Computed values

| Crystal | Symmetry | Method | Result |
|---|---|---|---|
| Sr$_{4}$Fe$_{2}$O$_{7}$ | C2/m | r²SCAN+U | energy relative to the most stable decomposition products 26 meV/atom |
| CsMn$_{2}$Zn$_{2}$Sb$_{3}$ | P6$_{3}$/mmc | r²SCAN+rVV10 | energy relative to the most stable decomposition products 50 meV/atom |
| Tl3SbSe3 | R3m | optB86b-vdW | energy relative to the most stable decomposition products 21 meV/atom |
| Fe$_{2}$CoRh | Fm-3m | r²SCAN | energy relative to the most stable decomposition products 33 meV/atom; DOS at E$_{F}$ 0.63 per eV per atom |
| ThCoGeH$_{2}$ | P-6m2 | r²SCAN+rVV10 | energy relative to the most stable decomposition products 62 meV/atom; DOS at E$_{F}$ 0.59 per eV per atom |
| Cs$_{3}$NaPb$_{8}$O$_{18}$ | R-3m | r²SCAN+rVV10 | energy relative to the most stable decomposition products 45 meV/atom |
| CsAg3Se2 | C2/m | r²SCAN+rVV10 | energy relative to the most stable decomposition products 34 meV/atom |
| ThMnSi | P4/nmm | r²SCAN | energy relative to the most stable decomposition products -6 meV/atom; DOS at E$_{F}$ 0.43 per eV per atom |